Formula & Symmetry & System & Theory & Calculated band-gap energy [eV] \\
\hline
NbTaZrSb & I4/mmm & - & HSE06 & 0.0 \\
Sn$_{3}$ZnPt$_{4}$Ce$_{2}$ & P-4m2 & (110) biaxial strain, ε = -0.75% & GGA-PBEsol & 0.0 \\
KAsSeTe & R3m & - & MN12-SX & 1.4 \\
NiRh$_{2}$Cs$_{2}$S$_{4}$ & Cmme & -2.4% (001) biaxial strain, out-of-plane dimension fixed & HSE06 & 0.7 \\
GeClI & Pnma & - & GLLB-SC & 3.9 \\
γ-Ni$_{2}$SiO$_{4}$ & - & -1% uniaxial deformation along [111] & r2SCANh & 3.9 \\
Zn$_{3}$Mg$_{3}$Se$_{5}$Te & P3m1 & - & HLE16 & 2.1 \\
AuAgK$_{2}$Rb$_{2}$As$_{2}$ & Pm & - & revM11 & 5.6 \\